DFT results

Within r²SCAN, Ga7As2Sb5 in R3m, no. 160 (on the lattice of In7As2Sb5) is found to have a mean NN distance of 2.737 Å and a mean Ga-site bond distance (CN = 4) of 2.786 Å. W2Ru2CN in Imm2 (on the lattice of Ti2Ru2CN) was studied in r²SCAN, where its mean NN distance equals 2.061 Å and its mean W-site bond distance (CN = 3) equals 2.100 Å. Within r²SCAN, MgSc2CAs in P4/mmm (on the lattice of MgSc2CSb) is found to have a mean NN distance of 2.409 Å and a mean As-site bond distance (CN = 12) of 3.171 Å. Within r²SCAN, Pb3Sn2S4Se in R3m, no. 160 (+1.6% biaxial strain in the (0001) plane) (remark: doubtful) is found to have a mean NN distance of 2.967 Å. Ga2AlP2Sb in Cm (on the lattice of Ga2AlP2As) was studied in r²SCAN, where its mean NN distance equals 2.345 Å and its mean Sb-site bond distance (CN = 4) equals 2.554 Å. ordered ScTe0.5S0.5 in P63/mmc, no. 194 (on the lattice of Y2TeS) was studied in r²SCAN, where its mean NN distance equals 2.830 Å and its mean Sc-site bond distance (CN = 3) equals 2.724 Å. TiZrSnSe6 in R3, no. 146 (on the lattice of HfZrSnSe6) was studied in r2SCAN+rVV10, where its mean NN distance equals 2.622 Å and its mean Ti-site bond distance (CN = 6) equals 2.595 Å. Within r²SCAN, NiAl2 in P-62m, no. 189 (on the lattice of IrAl2) is found to have a mean NN distance of 2.562 Å and a mean Ni-site bond distance (CN = 11) of 2.677 Å. Within r²SCAN, VMo3 in Fm-3m, no. 225 (on the lattice of VCr3) is found to have a mean NN distance of 2.473 Å and a mean Mo-site bond distance (CN = 8) of 2.473 Å. Within r²SCAN, ordered Hf0.5Zr0.5Mo in Fm-3m, no. 225 (on the lattice of HfTaMo2) is found to have a mean NN distance of 2.822 Å and a mean Zr-site bond distance (CN = 8) of 2.822 Å. Within r²SCAN, VZr3Ti2N6 in P-3m1, no. 164 (on the lattice of HfZr3Ti2N6) is found to have a mean NN distance of 2.209 Å and a mean V-site bond distance (CN = 6) of 2.172 Å. Within r²SCAN, In6LuScO2 in Fm-3m (on the lattice of Y6LuScO2) is found to have a mean NN distance of 2.652 Å and a mean In-site bond distance (CN = 2) of 2.449 Å. ordered ZnSe0.6Te0.4 in C2/m, no. 12 (on the lattice of Sn5Se3Te2) was studied in r²SCAN, where its mean NN distance equals 2.423 Å and its mean Zn-site bond distance (CN = 6) equals 2.960 Å. Within HSE06+D3, BSH in P21/m (on the lattice of BSF) is found to have a mean NN distance of 1.438 Å and a mean radius of the first coordination shell around the hydrogen site of 1.191 Å. BaPtCu in P-6m2, no. 187 (on the lattice of BaPtZn) was studied in r²SCAN, where its mean NN distance equals 2.849 Å and its mean Cu-site bond distance (CN = 3) equals 2.552 Å. Within PBEsol, ordered GaAs0.4Sb0.6 in R-3m, no. 166 (on the lattice of In5As2Sb3) is found to have a mean NN distance of 2.845 Å and a mean Ga-site bond distance (CN = 6) of 2.953 Å. Within r²SCAN, Zr3Co4Ge4 in Immm, no. 71 (-2.4% biaxial strain in the (001) plane, other dimensions held) is found to have a mean NN distance of 2.441 Å, a shortest center-to-vertex distance in the Ge coordination polyhedron of 2.325 Å and a distance from germanium to the furthest atom in its first coordination sphere of 2.816 Å. Within r²SCAN, β-molybdenum monoboride in Cmcm, no. 63 (+1% biaxial strain in the (010) plane, other dimensions held) is found to have a mean NN distance of 2.098 Å, a shortest center-to-vertex distance in the B coordination polyhedron of 1.860 Å and a distance from boron to the furthest atom in its first coordination sphere of 1.860 Å. Within r²SCAN, In2AlAsSb2 in P3m1, no. 156 (+2% biaxial strain in the (0001) plane, other dimensions held) is found to have a mean NN distance of 2.696 Å, a shortest center-to-vertex distance in the In coordination polyhedron of 2.668 Å and a distance from indium to the furthest atom in its first coordination sphere of 2.860 Å. HfZr2VN4 in P2/m (on the lattice of HfZr2TaN4) was studied in r²SCAN, where its mean NN distance equals 2.246 Å and its mean V-site bond distance (CN = 6) equals 2.241 Å. Within r²SCAN, RbInSe in Cmcm, no. 63 (+2% uniaxial strain along [010], other dimensions held) is found to have a mean NN distance of 3.008 Å, a shortest center-to-vertex distance in the Rb coordination polyhedron of 3.475 Å and a distance from rubidium to the furthest atom in its first coordination sphere of 4.436 Å. Within r²SCAN, ordered Hf0.5Zr0.5TaGe in I4mm, no. 107 (+1% uniaxial strain along [110], other dimensions held) is found to have a mean NN distance of 2.771 Å, a shortest center-to-vertex distance in the Ge coordination polyhedron of 2.781 Å and a distance from germanium to the furthest atom in its first coordination sphere of 2.827 Å. Within r²SCAN, Pb3Zn2Se2Te3 in R3m, no. 160 (on the lattice of Hg3Zn2Se2Te3) is found to have a mean NN distance of 2.659 Å and a mean Pb-site bond distance (CN = 4) of 2.879 Å. Within r2SCAN+D3(BJ), rhombohedral Sb2Te3 in R-3m (+3.6% shear strain between [11-20] and [0001]) is found to have a mean NN distance of 3.020 Å, a shortest center-to-vertex distance in the Sb coordination polyhedron of 2.987 Å and a distance from antimony to the furthest atom in its first coordination sphere of 3.166 Å. Within PBEsol, SrHgIn2Ge in I4mm, no. 107 (-2.4% biaxial strain in the (110) plane, other dimensions held) is found to have a mean NN distance of 2.831 Å, a shortest center-to-vertex distance in the In coordination polyhedron of 2.791 Å and a distance from indium to the furthest atom in its first coordination sphere of 2.836 Å. Within HSE06, cadmium cyanamide in R-3m, no. 166 (+1.6% biaxial strain in the (11-20) plane, other dimensions held) is found to have a mean NN distance of 1.524 Å, a shortest center-to-vertex distance in the N coordination polyhedron of 1.229 Å and a distance from nitrogen to the furthest atom in its first coordination sphere of 1.229 Å. Within r2SCAN+D3(BJ), GaPSiSe in P3m1, no. 156 (on the lattice of GaPSiS) is found to have a mean NN distance of 2.325 Å and a mean Se-site bond distance (CN = 3) of 2.392 Å. CdHg5S2Se4 in P1, no. 1 (+1% biaxial strain in the (001) plane, other dimensions held) was studied in r²SCAN, where its mean NN distance equals 2.617 Å, its shortest center-to-vertex distance in the Se coordination polyhedron equals 2.679 Å and its distance from selenium to the furthest atom in its first coordination sphere equals 2.697 Å. Ta2AlC in R3m, no. 160 (on the lattice of V2AlC) was studied in r²SCAN, where its mean NN distance equals 2.217 Å and its mean Ta-site bond distance (CN = 3) equals 2.082 Å. TiAs2O6H2 in P-3 (on the lattice of TiAs2O6F2) was studied in rVV10, where its mean NN distance equals 1.669 Å and its mean radius of the first coordination shell around the hydrogen site equals 1.524 Å. GaSeBr in P21/m, no. 11 (on the lattice of GaSeCl) was studied in r2SCAN+D3(BJ), where its mean NN distance equals 2.322 Å and its mean radius of the first coordination shell around the bromine site equals 2.267 Å. La2Pt4ZnAg3 in C222, no. 21 (+2% biaxial strain in the (100) plane, other dimensions held) was studied in r²SCAN, where its mean NN distance equals 2.794 Å, its shortest center-to-vertex distance in the Zn coordination polyhedron equals 2.689 Å and its distance from zinc to the furthest atom in its first coordination sphere equals 2.876 Å.